formula & symmetry & case & measured & functional & remark & calculated minimum direct energy gap [eV] \\
\hline
GaSb & - & (110) film, about 11 Å thick & - & SCAN & - & 0.649 \\
monoclinic ZnSnPAs & Cc & (010) slab, 4.1 Å film & - & HSE03 & - & 1.765 \\
rhombohedral cesium hexafluoroarsenate & R$\bar{3}$ & (11$\bar{2}$0) slab, 3.7 Å film & - & LDA & - & 5.737 \\
trigonal TlAlPAs & P3m1 & (11$\bar{2}$0) slab, 6.2 Å film & - & HSE06 & - & 1.489 \\
SiCO4 & C2221 & (110) surface, 9.0 Å film & - & PBE+D3 & - & 4.788 \\
trigonal GaAlNP & P3m1 & (11$\bar{2}$0) slab, 8.6 Å film & - & HSE06 & - & 1.933 \\
hexagonal HgCdS$_2$ & P6$_3$mc & - & - & HSE06@PBE & - & 1.121 \\
monoclinic SnGeS$_2$ & P2$_1$/m & 2D sheet, 2 layers & - & r²SCAN & - & 1.258 \\
CoNbO4 & C2/m & - & - & HSEsol & - & 3.198 \\
monoclinic HfSSe & Cm & 2D sheet, 2 layers & - & HSE06@PBE & - & 1.619 \\
tetragonal YSc$_2$InN$_4$ & I4/mmm & - & - & HSE06 & - & 1.757 \\
indium arsenide & - & (110)-oriented slab, about 9 Å thick, with N for the outermost As & - & HSE06@PBE & doubtful: the gap is so narrow that the bands may be crossed or inverted & 0.080 \\
4H-zinc sulfide & P6$_3$mc & (10$\bar{1}$0) slab, 10.0 Å film & bulk ZnS (4H, P63mc): band gap = 3.85 eV & HSE06@PBE & - & 3.043 \\
AgAlSeTe & Cc & (010) surface, 13.2 Å film & - & HSE06@PBE & - & 2.344 \\
monoclinic SnSi$_2$ & C2/m & (100) slab, 18.5 Å film, hydrogen-capped & - & revPBE & - & 0.540 \\
WSeTe & P-3m1 & sheet, 2 layers & - & HSE06@PBE & - & 1.975 \\
tetragonal zinc tin antimonide & I$\bar{4}$2d & (110) slab, 6.6 Å film & bulk ZnSnSb2 (chalcopyrite, I-42d): band gap = 0.4 eV (298 K) & HSEsol & doubtful: the gap is so narrow that the bands may be crossed or inverted & 0.679 \\
monoclinic InGaAlN$_3$ & Cm & (010) slab, 9.7 Å film & - & GGA-PBEsol & - & 1.335 \\
monoclinic InScAl$_2$O$_6$ & P2$_1$/c & (001) slab, 5.1 Å film & - & r²SCAN & - & 2.888 \\
monoclinic Ga$_6$P$_5$As & C2 & (100) slab, 17.6 Å film & - & HSE06@PBE & - & 1.698 \\
thortveitite (scandium disilicate) & - & (110) slab, 15.2 Å film & - & HSE06 & - & 6.201 \\
trigonal InGaSe$_2$ & P$\bar{3}$m1 & 2D sheet, 2 layers & - & HSE06 & - & 1.990 \\
In3Ga5Se8 & Cm & sheet, 2 layers & - & PBE+D3(BJ) & - & 1.304 \\
orthorhombic Na$_4$AgCl$_5$ & Immm & - & - & PBE0@PBE & - & 5.383 \\